First-principles data

β-Si3N4(0001) with 6.0 OH and 6.0 NH per nm², C atom (in C12H33HfN4; bonded to 3 H and N; C-N 1.45 Å; one of 3 alike) of reacted Hf(NEtMe)4 (turned into C12H33HfN4 (with H from the slab, on O)), coverage 0.67 per nm²
functional: r2SCAN ΔSCF on r2SCAN+rVV10 geometries
remark: not checked against measurements; the surface is metastable, as it has a lower form; other products may be lower
core-level C 1s binding-energy shift (relative to C bonded to 3 H and N in gaseous Hf(NEtMe)4, a mean over 4 such atoms): 0.11 eV
initial-state part of the C 1s shift (relative to C bonded to 3 H and N in gaseous Hf(NEtMe)4, a mean over 4 such atoms): 0.84 eV
final-state (screening) part of the C 1s shift (relative to C bonded to 3 H and N in gaseous Hf(NEtMe)4, a mean over 4 such atoms): -0.73 eV

bare (001) surface of C54-TiSi₂, C atom (bonded to 3 H and Zn, and to Ti of the surface; one of 2 alike) of intact adsorbed ZnMe2, θ = 0.64 nm⁻²
functional: PBEsol ΔSCF on r2SCAN+rVV10 geometries
remark: not checked against measurements; the thin slab distorts; the surface is metastable, as it has a lower form
core-level C 1s binding-energy shift (relative to C bonded to 3 H and Zn in gaseous ZnMe2, after adding the adsorbate-free surface's work function): -1.82 eV

α-cristobalite SiO2(101) with 4.9 single silanols per nm², C atom (in C6H13O3V; bonded to 3 H and C; C-C 1.49 Å; one of 2 alike) of the adsorbed product of the step O-VO(OiPr)2* + H → O-VO(OiPr)(OCMe2)* + H2 (earlier: VO(OiPr)3 binds at O-H and loses OiPr as iPrOH), coverage 0.61 per nm²
functional: r2SCAN ΔSCF on r2SCAN+rVV10 geometries
remark: not checked against measurements; the product may have lower forms; less sure, as electrons probably drifted into a level that the hole pulls down
core-level C 1s binding-energy shift (relative to C bonded to 3 H and C in gaseous VO(OiPr)3): 0.57 eV
final-state (screening) part of the C 1s shift (relative to C bonded to 3 H and C in gaseous VO(OiPr)3): -0.60 eV

cubic diamond (carbon), C–Sn defect pair (Cᵢ–Sn_{C}), charge -2, atom: C with 3 C at 1.32 to 1.38 Å and 1 Sn at 2.46 Å, part of the defect
functional: r2SCAN ΔSCF
remark: such values missed their lab check; one k-point can split like atoms by about 0.3 eV
core-level C 1s binding-energy shift (relative to the perfect crystal): -7.29 eV
initial-state part of the C 1s shift (relative to the perfect crystal): -6.86 eV
final-state (screening) part of the C 1s shift (relative to the perfect crystal): -0.43 eV

adsorbate-free Co(0001), C atom (bonded to H and 2 C) of intact adsorbed PhSH, θ = 1.19 nm⁻²
functional: RPBE ΔSCF on r2SCAN+rVV10 geometries
remark: not checked against measurements; at best metastable, as a reacted form is lower
core-level C 1s binding-energy shift (relative to C bonded to H and 2 C in gaseous PhSH, 1.39 and 1.39 Å from its heavy neighbours, after adding the adsorbate-free surface's work function): -0.54 eV

hydroxyl-terminated wurtzite ZnO(0001) with bridging OH at a surface density of 5.6 nm⁻², C atom (in C5H7O2; bonded to 3 H and C; one of 2 alike) of reacted acetylacetone (enol) (split into C5H7O2 (on Zn) and H (on O)), θ = 0.92 nm⁻²
functional: HSE06 ΔSCF on r2SCAN+rVV10 geometries
remark: not checked against measurements; the slab has an unscreened polarization field; other products may be lower
core-level C 1s binding-energy shift (relative to C bonded to 3 H and C in gaseous Hacac, a mean over 2 such atoms): -2.02 eV

bare (010) face of beta-Ga₂O₃, C atom (bonded to O and 2 C, and to O of the surface) of intact adsorbed hexafluoroacetylacetone (enol), θ = 0.73 nm⁻²
functional: PBEsol ΔSCF on r2SCAN+rVV10 geometries
remark: not checked against measurements; the surface is metastable, as it has a lower form; at best metastable, as a reacted form is lower; a bond of the surface opens
core-level C 1s binding-energy shift (relative to C bonded to O and 2 C in gaseous Hhfac, 1.23, 1.43 and 1.54 Å from its heavy neighbours): 0.10 eV

bare CoSi2(111), ending in a Si-Co-Si trilayer, C atom (in CH3; bonded to 3 H, and to Si of the surface) of reacted AlMeCl2 (split into AlCl2 (on Co) and CH3 (on Si)), coverage 0.91 per nm²
functional: r2SCAN ΔSCF on r2SCAN+rVV10 geometries
remark: not checked against measurements; other products may be lower
core-level C 1s binding-energy shift (relative to C bonded to 3 H and Al in gaseous AlMeCl2, after adding the adsorbate-free surface's work function): -2.11 eV
initial-state part of the C 1s shift (relative to C bonded to 3 H and Al in gaseous AlMeCl2, after adding the adsorbate-free surface's work function): 0.46 eV
final-state (screening) part of the C 1s shift (relative to C bonded to 3 H and Al in gaseous AlMeCl2, after adding the adsorbate-free surface's work function): -2.57 eV

hydroxylated monoclinic ZrO₂(1̄11) surface (4.5 bridging OH/nm²), C atom (in C6H17HfN2O; bonded to 3 H and N; one of 2 alike) of the adsorbed product of the step O-Hf(NEtMe)3* + H2O → O-Hf(NEtMe)2(OH)* + HNEtMe (earlier: Hf(NEtMe)4 binds at O-H and loses NEtMe as HNEtMe), θ = 0.75 nm⁻²
functional: r2SCAN ΔSCF on r2SCAN+rVV10 geometries
remark: not checked against measurements; the product may have lower forms
core-level C 1s binding-energy shift (relative to C bonded to 3 H and N in gaseous Hf(NEtMe)4, a mean over 4 such atoms): -0.39 eV
initial-state part of the C 1s shift (relative to C bonded to 3 H and N in gaseous Hf(NEtMe)4, a mean over 4 such atoms): 0.25 eV
final-state (screening) part of the C 1s shift (relative to C bonded to 3 H and N in gaseous Hf(NEtMe)4, a mean over 4 such atoms): -0.64 eV

Ru(0001) slab with an ordered (2×2) overlayer of O adatoms in threefold hcp positions (¼ monolayer), C atom (bonded to 3 H and O) of intact adsorbed Hf(MeCp)2Me(OMe), θ = 0.57 nm⁻²
functional: r2SCAN ΔSCF on r2SCAN+rVV10 geometries
remark: not checked against measurements; at best metastable, as a reacted form is lower
core-level C 1s binding-energy shift (relative to C bonded to 3 H and O in gaseous Hf(MeCp)2Me(OMe), after adding the adsorbate-free surface's work function): -0.97 eV
initial-state part of the C 1s shift (relative to C bonded to 3 H and O in gaseous Hf(MeCp)2Me(OMe), after adding the adsorbate-free surface's work function): 1.10 eV
final-state (screening) part of the C 1s shift (relative to C bonded to 3 H and O in gaseous Hf(MeCp)2Me(OMe), after adding the adsorbate-free surface's work function): -2.07 eV

fluorinated (001) surface of monoclinic HfO₂ with a bridging F coverage of 7.6 nm⁻², C atom (bonded to 3 H and N; one of 2 alike) of intact adsorbed HNMe2, θ = 0.95 nm⁻²
functional: PBEsol ΔSCF on r2SCAN+rVV10 geometries
remark: not checked against measurements; one of several forms of this termination; the surface is metastable, as it has a lower form
core-level C 1s binding-energy shift (relative to C bonded to 3 H and N in gaseous HNMe2): -0.03 eV

SiO2 on the polar faces of 4H-SiC (model 4), C atom (bonded to 1 C at 1.61 Å and 3 Si at 1.89 to 1.94 Å; 1.3 Å from the defect's centre; 1.2 Å into the 4H-SiC from the interface at the Si face (0001) of 4H-SiC) at a regular C-C bond with added 2 H (charge 0; 0.6 Å into the 4H-SiC from the interface at the Si face (0001) of 4H-SiC) in a stack
functional: r2SCAN ΔSCF on HSE06 geometries
remark: atoms' shifts narrowly missed their lab check; one small model of the interface; the named bond stays whole, and another breaks
core-level C 1s binding-energy shift (relative to the same atom without the defect): -0.01 eV

AlN(10-10), with one OH on each top Al and one H on each top N, C atom (bonded to 3 H and In; one of 3 alike) of intact adsorbed InMe3, coverage 1.08 per nm²
functional: HSE06 ΔSCF on r2SCAN+rVV10 geometries
remark: not checked against measurements; the surface is metastable, as it has a lower form
core-level C 1s binding-energy shift (relative to C bonded to 3 H and In in gaseous InMe3): -1.45 eV

bare, unpassivated (101̄0) GaN, C atom (bonded to 3 H, and to Ga of the surface) of intact adsorbed AlMe3, θ = 1.01 nm⁻²
functional: r2SCAN ΔSCF on r2SCAN+rVV10 geometries
remark: not checked against measurements; partly dissociated, with a bond stretched by over 18%; at best metastable, as a reacted form is lower
core-level C 1s binding-energy shift (relative to C bonded to 3 H and Al in gaseous AlMe3): -0.19 eV
initial-state part of the C 1s shift (relative to C bonded to 3 H and Al in gaseous AlMe3): 1.62 eV
final-state (screening) part of the C 1s shift (relative to C bonded to 3 H and Al in gaseous AlMe3): -1.81 eV

4H-SiC(0001), with one OH on each top Si atom, C atom (in C6H18N3Ti; bonded to 3 H and N; one of 6 alike) of the adsorbed product of the step O-H* + Ti(NMe2)4 → O-Ti(NMe2)3* + HNMe2, coverage 1.02 per nm²
functional: PBEsol ΔSCF on r2SCAN+rVV10 geometries
remark: not checked against measurements; an idealized termination; the product may have lower forms
core-level C 1s binding-energy shift (relative to C bonded to 3 H and N in gaseous Ti(NMe2)4, a mean over 8 such atoms): -0.38 eV

adsorbate-free Al(111), C atom (in C6H14N; bonded to H, N and 2 C; one of 2 alike) of the adsorbed product of the step SiH3(NiPr2) → SiH3* + NiPr2*, θ = 0.91 nm⁻²
functional: PBEsol ΔSCF on r2SCAN+rVV10 geometries
remark: not checked against measurements; the product may have lower forms
core-level C 1s binding-energy shift (relative to C bonded to H, N and 2 C in gaseous SiH3(NiPr2), after adding the adsorbate-free surface's work function): -1.75 eV

adsorbate-free W(110), C atom (bonded to 2 H, C and S) of intact adsorbed BuSH, θ = 0.88 nm⁻²
functional: PBEsol ΔSCF on r2SCAN+rVV10 geometries
remark: not checked against measurements; at best metastable, as a reacted form is lower
core-level C 1s binding-energy shift (relative to C bonded to 2 H, C and S in gaseous BuSH, after adding the adsorbate-free surface's work function): -1.40 eV

bare, unpassivated (110) GaAs, C atom (bonded to H and 2 C) of intact adsorbed hexafluoroacetylacetone (enol), θ = 0.74 nm⁻²
functional: r2SCAN ΔSCF on r2SCAN+rVV10 geometries
remark: not checked against measurements
core-level C 1s binding-energy shift (relative to C bonded to H and 2 C in gaseous Hhfac): -2.79 eV
initial-state part of the C 1s shift (relative to C bonded to H and 2 C in gaseous Hhfac): -0.96 eV
final-state (screening) part of the C 1s shift (relative to C bonded to H and 2 C in gaseous Hhfac): -1.83 eV

adsorbate-free Pt(111), C atom (in C2H5; bonded to 3 H and C; one of 2 alike) of the adsorbed product of the step ZnEt* → Zn* + Et* (earlier: ZnEt2 dissociates at its bond to Et), θ = 0.94 nm⁻²
functional: RPBE ΔSCF on r2SCAN+rVV10 geometries
remark: not checked against measurements; the program warned about the relaxation's electronic state; the product may have lower forms
core-level C 1s binding-energy shift (relative to C bonded to 3 H and C in gaseous ZnEt2, after adding the adsorbate-free surface's work function): -1.06 eV

bare (010) surface of NiSi (space group Pnma, b < a and b < c), C atom (bonded to O and Cr; one of 5 alike) of intact adsorbed Cr(CO)6, θ = 0.89 nm⁻²
functional: r2SCAN ΔSCF on r2SCAN+rVV10 geometries
remark: not checked against measurements; the thin slab distorts; the surface is metastable, as it has a lower form; at best metastable, as a reacted form is lower; a charge-transfer final state, so the main line may lie higher
core-level C 1s binding-energy shift (relative to C bonded to O and Cr in gaseous Cr(CO)6, after adding the adsorbate-free surface's work function): -2.78 eV
final-state (screening) part of the C 1s shift (relative to C bonded to O and Cr in gaseous Cr(CO)6, after adding the adsorbate-free surface's work function): -2.32 eV

hydroxylated anatase TiO2(001), with 4.7 terminal OH per nm², C atom (in C6H15O3Ti; bonded to 3 H and C; one of 4 alike) of the adsorbed product of the step O-Ti(OiPr)3* + H2O → O-Ti(OH)(OiPr)2* + iPrOH (earlier: Ti(OiPr)4 binds at O-H and loses OiPr as iPrOH), coverage 0.78 per nm²
functional: r2SCAN ΔSCF on r2SCAN+rVV10 geometries
remark: not checked against measurements; the real surface's full reconstruction is left out; the product may have lower forms
core-level C 1s binding-energy shift (relative to C bonded to 3 H and C in gaseous Ti(OiPr)4): -0.18 eV
initial-state part of the C 1s shift (relative to C bonded to 3 H and C in gaseous Ti(OiPr)4): 0.66 eV

adsorbate-free Mo(110), C atom (bonded to 2 H, N and C; one of 4 alike) of intact adsorbed SiH2(NEt2)2, θ = 0.65 nm⁻²
functional: PBEsol ΔSCF on r2SCAN+rVV10 geometries
remark: not checked against measurements; at best metastable, as a reacted form is lower
core-level C 1s binding-energy shift (relative to C bonded to 2 H, N and C in gaseous SiH2(NEt2)2, after adding the adsorbate-free surface's work function): -0.74 eV

hydroxylated (0001) surface of α-Al₂O₃ with a bridging OH density of 15.3 nm⁻², C atom (in a molecule with no bond to the surface; bonded to 3 C and Ru; one of 2 alike) of intact adsorbed Ru(EtCp)2, θ = 0.73 nm⁻²
functional: PBEsol ΔSCF on r2SCAN+rVV10 geometries
remark: not checked against measurements
core-level C 1s binding-energy shift (relative to C bonded to 3 C and Ru in gaseous Ru(EtCp)2): -0.87 eV

adsorbate-free Ti(0001), C atom (in C2H5O; bonded to 3 H and C) of reacted EtOH (split into C2H5O (on Ti) and H (on Ti)), θ = 0.84 nm⁻²
functional: r2SCAN ΔSCF on r2SCAN+rVV10 geometries
remark: not checked against measurements; other products may be lower
core-level C 1s binding-energy shift (relative to C bonded to 3 H and C in gaseous EtOH, after adding the adsorbate-free surface's work function): -0.98 eV
initial-state part of the C 1s shift (relative to C bonded to 3 H and C in gaseous EtOH, after adding the adsorbate-free surface's work function): 1.40 eV
final-state (screening) part of the C 1s shift (relative to C bonded to 3 H and C in gaseous EtOH, after adding the adsorbate-free surface's work function): -2.38 eV

adsorbate-free Cu(100), C atom (in C2H6Al; bonded to 3 H and Al) of the adsorbed product of the step AlMe3 → AlMe2* + Me*, θ = 0.99 nm⁻²
functional: r2SCAN ΔSCF on r2SCAN+rVV10 geometries
remark: not checked against measurements; the product may have lower forms
core-level C 1s binding-energy shift (relative to C bonded to 3 H and Al in gaseous AlMe3, after adding the adsorbate-free surface's work function): -1.59 eV
initial-state part of the C 1s shift (relative to C bonded to 3 H and Al in gaseous AlMe3, after adding the adsorbate-free surface's work function): 0.59 eV
final-state (screening) part of the C 1s shift (relative to C bonded to 3 H and Al in gaseous AlMe3, after adding the adsorbate-free surface's work function): -2.18 eV

distorted, bare (100) slab of cubic TaN, C atom (bonded to 2 O and C, and to N of the surface) of intact adsorbed EtCOOH, θ = 0.65 nm⁻²
functional: r2SCAN ΔSCF on r2SCAN+rVV10 geometries
remark: not checked against measurements; the thin slab distorts; the surface is metastable, as it has a lower form; the slab is probably too thin, so it may be 0.4 eV off; at best metastable, as a reacted form is lower
core-level C 1s binding-energy shift (relative to C bonded to 2 O and C in gaseous EtCOOH, after adding the adsorbate-free surface's work function): -2.75 eV
initial-state part of the C 1s shift (relative to C bonded to 2 O and C in gaseous EtCOOH, after adding the adsorbate-free surface's work function): 0.56 eV
final-state (screening) part of the C 1s shift (relative to C bonded to 2 O and C in gaseous EtCOOH, after adding the adsorbate-free surface's work function): -3.31 eV

hydroxylated hexagonal La2O3(0001), with 10.0 OH per nm², C atom (bonded to O and 2 C, and to O of the surface) of intact adsorbed hexafluoroacetylacetone (enol), coverage 0.83 per nm²
functional: PBEsol ΔSCF on r2SCAN+rVV10 geometries
remark: not checked against measurements; one of several forms of this termination; the surface is metastable, as it has a lower form; a bond of the surface opens; a little less sure, as it converged slowly
core-level C 1s binding-energy shift (relative to C bonded to O and 2 C in gaseous Hhfac, 1.23, 1.43 and 1.54 Å from its heavy neighbours): -2.42 eV

bare Pd(111), C atom (bonded to 2 O and C) of intact adsorbed acetic acid, coverage 0.95 per nm²
functional: RPBE ΔSCF on r2SCAN+rVV10 geometries
remark: not checked against measurements
core-level C 1s binding-energy shift (relative to C bonded to 2 O and C in gaseous AcOH, after adding the adsorbate-free surface's work function): -2.39 eV

Ir(111), with a quarter layer of O in fcc hollows (2×2), C atom (in C7H9; bonded to 2 H and 2 C) of the adsorbed product of the step Ru(EtCp)2 → Ru(EtCp)* + EtCp*, coverage 0.98 per nm²
functional: RPBE ΔSCF on r2SCAN+rVV10 geometries
remark: not checked against measurements; the product may have lower forms
core-level C 1s binding-energy shift (relative to C bonded to 2 H and 2 C in gaseous Ru(EtCp)2, after adding the adsorbate-free surface's work function): -0.24 eV

amorphous InGaZnO₄ with a surface OH density of 6.9 nm⁻², C atom (bonded to 3 H and N; one of 8 alike) of intact adsorbed Hf(NMe2)4, θ = 0.86 nm⁻²
functional: PBEsol ΔSCF on r2SCAN+rVV10 geometries
remark: not checked against measurements; one small patch, and a learned potential made the glass; the surface is metastable, as it has a lower form
core-level C 1s binding-energy shift (relative to C bonded to 3 H and N in gaseous Hf(NMe2)4, a mean over 8 such atoms): -0.52 eV

Si(111), with one OH on each top Si atom, C atom (in C2H6In; bonded to 3 H and In; one of 2 alike) of reacted InMe3 (split into C2H7InO (with OH from the slab, with no bond to the surface) and CH3 (on Si)), coverage 0.87 per nm²
functional: HSE06 ΔSCF on r2SCAN+rVV10 geometries
remark: not checked against measurements; an idealized termination; other products may be lower
core-level C 1s binding-energy shift (relative to C bonded to 3 H and In in gaseous InMe3): -0.34 eV

(OH + H)/Si₀.₅Ge₀.₅(100) (Si–OH and Ge–H on each dimer, alternate sides of the row), C atom (in C5H2F6O2; bonded to 3 F and C; one of 2 alike) of reacted hexafluoroacetylacetone (enol) (inserted into a surface Ge-Si bond), θ = 0.82 nm⁻²
functional: PBEsol ΔSCF on r2SCAN+rVV10 geometries
remark: not checked against measurements; one random arrangement of the alloy; other products may be lower; less sure, as electrons probably drifted into a level that the hole pulls down
core-level C 1s binding-energy shift (relative to C bonded to 3 F and C in gaseous Hhfac, a mean over 2 such atoms): -2.29 eV